Computed values

Task: estimate the PET-MAD-S 1.6 (machine-learned potential) result for SrGa2Al2 (Imm2).
Answer: lowest optical-branch frequency at the BZ center (negative for an imaginary mode) 55.34 1/cm

Q: What does DFT-PBE give for ordered Mg0.5Zn0.5O (#115) (biaxial ε_∥ = +2%, (001) plane)?
A: The lowest optical-branch frequency at the BZ center (negative for an imaginary mode) is 191.0 1/cm and the direction-averaged optical dielectric constant is 3.797.

Q: What does PET-MAD-S 1.6+D3(BJ) (machine-learned potential) give for BiN2Sc (#12)?
A: The lowest optical-branch frequency at the BZ center (negative for an imaginary mode) is 70.66 1/cm.

Task: estimate the PET-OMat-S (machine-learned potential) result for HfTiSi4 (F222).
Answer: lowest optical-branch frequency at the BZ center (negative for an imaginary mode) 152.4 1/cm

Task: estimate the DFT-r2SCAN result for Mg2O3Zn (#164) (-1.5% strain applied along the [0001] axis).
Answer: lowest optical-branch frequency at the BZ center (negative for an imaginary mode) 148.8 1/cm, direction-averaged optical dielectric constant 3.448, zero-frequency electronic refractive index (directional average) 1.857 and refractive index difference n_e − n_o -0.027

Q: What does MACE-MPA-0 (machine-learned potential) give for Fe3NiSi8 (#47)?
A: The lowest optical-branch frequency at the BZ center (negative for an imaginary mode) is 68.58 1/cm.

Task: estimate the DFT-r2SCAN result for MgSiAs2 (P3m1).
Answer: lowest optical-branch frequency at the BZ center (negative for an imaginary mode) 56.66 1/cm

Task: estimate the DFT-PBE result for wurtzite CdO (P63mc).
Answer: lowest optical-branch frequency at the BZ center (negative for an imaginary mode) 55.51 1/cm

Q: What does rev-vdW-DF2 give for AgMg2Zn (#225) (remark: doubtful)?
A: The lowest optical-branch frequency at the BZ center (negative for an imaginary mode) is 85.67 1/cm.

Task: estimate the DFT-PBEsol result for rutile (O2Ti) (under biaxial strain of +1.5% in the (001) plane, other dimensions fixed) (remark: doubtful).
Answer: lowest optical-branch frequency at the BZ center (negative for an imaginary mode) -63.11 1/cm

Task: estimate the DFT-r2SCAN result for ordered HgSe0.5Te0.5 (#156).
Answer: lowest optical-branch frequency at the BZ center (negative for an imaginary mode) 16.29 1/cm

Q: What does PET-OMAD-S+D3(BJ) (machine-learned potential) give for Ga8N5P3 (#156)?
A: The lowest optical-branch frequency at the BZ center (negative for an imaginary mode) is 39.67 1/cm.

Task: estimate the PET-OMat-S (machine-learned potential) result for Ta2WRu (P4/mmm) (+1.5% uniaxial strain along [110]).
Answer: lowest optical-branch frequency at the BZ center (negative for an imaginary mode) 98.41 1/cm

Task: estimate the DFT-PBE result for CoCu3 (#225) (remark: not the ground state).
Answer: lowest optical-branch frequency at the BZ center (negative for an imaginary mode) 173.1 1/cm

Task: estimate the DFT-PBE result for ordered Sn0.5Si0.5C (#115) (at the lattice parameters of GeSiC2).
Answer: lowest optical-branch frequency at the BZ center (negative for an imaginary mode) 244.3 1/cm

Q: What does MACE-MPA-0 (machine-learned potential) give for Al2LaLuO6 (#44)?
A: The lowest optical-branch frequency at the BZ center (negative for an imaginary mode) is -53.24 1/cm.